DFT results

HSE06 run on CoZnCl4 (space group No. 20) finished: sizes of the largest moments within atomic spheres (Co) = 2.61 μB
HSE06 run on VCrKBr6 (space group No. 163) finished: sizes of the largest moments within atomic spheres (Cr) = 2.97 μB, sizes of the largest moments within atomic spheres (V) = 2.57 μB
HSE06 run on TiSrF5 (space group No. 14) finished: sizes of the largest moments within atomic spheres (Ti) = 0.70 μB
HSE06 run on RbNa3(O2)4 (space group I4/mmm) finished: sizes of the largest moments within atomic spheres (O) = 0.32 μB